DFT results

Formula; Space group; System; Theory; Remark; Result; experiment
Ti2Ag; I4/mmm; -2% uniaxial strain parallel to [100]; MACE-MPA-0 (machine-learned potential); -; "energy relative to the unstrained cell 3.249 meV/atom; uniaxial stress, positive in tension -3.014 GPa"; -
Ca3InO; Pm-3m; -; SevenNet-0 (machine-learned potential); -; "shear modulus (Hill average) 30.19 GPa; Young's modulus (Hill average) 75.78 GPa; elastic constant C11 82.48 GPa; elastic constant C12 36.06 GPa; elastic constant C44 36.00 GPa; Poisson's ratio (Hill average) 0.255"; -
K4H3F; I4/mmm; -; SevenNet-0 (machine-learned potential); -; volume 21.5 Å³/atom; -
K2LiAgThO4; Cm; -; r²SCAN; -; lowest optical phonon at the zone centre (negative if imaginary) 75.73 cm⁻¹; -
Y2PtCu; Amm2; -; GGA-PBEsol; -; lowest optical phonon at the zone centre (negative if imaginary) 99.82 cm⁻¹; -
Cu2GeS3; Imm2; -; r²SCAN; -; density of states within about 0.2 eV of the Fermi level 0.062 states/eV per atom; -
Sn3SiGe4; Cm; 2 GPa; optB86b-vdW; -; density of states within about 0.2 eV of the Fermi level 0.104 states/eV per atom; -
TaPt; P4/nmm; biaxially strained by -1.5% in the (100) plane; HSE; -; computed band gap 0.00 eV; unstrained TaPt (phase not stated): band gap = 0 eV (a metal, no gap)
Ir2Al3; P-3m1; -; r²SCAN+rVV10; -; volume 15.4 Å³/atom; -
SnSi3O8; P2/m; -; GGA-PBEsol; -; volume 8.9 Å³/atom; -
NaAlS2; C2/c; -; r²SCAN; doubtful; hole mass (harmonic mean over directions) 1.717 m_e; -
CsRbAuCl; F-43m; -; OFR2; -; mean electron effective mass 0.47 m_e; -